Computed values

With vdW-DF, we obtain for CaYGaSi [Amm2] (remark: doubtful) a mean Fermi velocity ⟨v_F⟩ of 2.758 10⁵ m/s.
Calculations on ordered Ba₀.₅Sr₀.₅F [R3̄m] (+1.5% equibiaxial strain in (0001)) with DFT (PBEsol) (remark: doubtful) yield a mean Fermi velocity ⟨v_F⟩ of 2.573 10⁵ m/s.
Calculations on SrNiZnGe₂ [I4mm] with BEEF-vdW yield an atomic volume of 20 Å3/atom.
Calculations on GaPOS₃ [P1] (uniaxial [001] strain of +2.4%, laterally clamped) with DFT (PBEsol) yield a low-frequency dielectric constant of 8.
With SevenNet-0 (machine-learned potential), we obtain for Ca₂InGaN₂ [P4mm] (3 GPa) an atomic volume of 17 Å3/atom.
With LDA (VWN), we obtain for HfV₂S₄Se₂ [P3̄m1] a density of states within about 0.2 eV of the Fermi energy of 0.456 states/eV per atom, a degree of spin polarisation around E_F of 53.46 % and a maximum site-projected spin moment of 1.001 μB.
With HSE06 hybrid DFT, we obtain for RuRh₂Pt [I4̄m2] (+0.5% [001] uniaxial strain) a density of states within about 0.2 eV of the Fermi energy of 0.882 states/eV per atom, a mean Fermi velocity ⟨v_F⟩ of 5.827 10⁵ m/s, an elastic strain energy of 0.356 meV atom⁻¹ and a σ (uniaxial, tension positive) of 1.610 GPa.
With AM05, we obtain for Ti4Zn [I4/mmm] (-1.2% biaxial strain in the (100) plane) an atomic volume of 16 Å3/atom.
Calculations on KZnSb [P6₃/mmc] with MS2 (remark: doubtful: it includes the strain energy of another functional's geometry) yield a formation energy per atom of -0.4 eV per atom.
With DFT (PBEsol), we obtain for zinc-blende Sn₀.₅Ge₀.₅ (+4.5% equibiaxial strain in (001)) (remark: doubtful) an electrical resistivity at 300 K of 19 μΩ cm.
Calculations on CsRb2KS2 [P-4m2] (+3.6% uniaxial strain along [100], other dimensions held) with r2SCAN meta-GGA (remark: without LO-TO splitting) yield a top zone-centre optical mode of 172 1/cm.
With DFT (PBEsol), we obtain for MgCN2 [R-3m] (at 4 GPa) an atomic volume of 10 Å3/atom.
Calculations on MgGa₂PbN₄ [I4̄2m] with r2SCAN meta-GGA (remark: without LO-TO splitting) yield a top zone-centre optical mode of 612 1/cm.
With HISS+SOC, we obtain for Co₂MoSi₃ [P4̄m2] an atomic volume of 13 Å3/atom.
Calculations on NaGaSe₂ [I4̄2d] with DFT (PBEsol) yield a hole conductivity effective mass (directional harmonic mean) of 0.451 m₀, an elastic modulus C11 of 63.40 GPa, an elastic modulus C12 of 25.10 GPa, an elastic modulus C13 of 25.82 GPa and an elastic modulus C33 of 24.23 GPa.
Calculations on MgZn3Se4 [Amm2] with r2SCAN meta-GGA yield an average electronic part of the relative permittivity of 5.498 and a mean long-wavelength refractive index of 2.345.